Simulation summary

HoBi(AsO4)2 [I-4m2] by HSE06 (remark: 4f levels left out) -> calculated band gap 4.71 eV
orthorhombic WNb14Ta [Cmmm] by r2SCAN -> calculated band gap 0.00 eV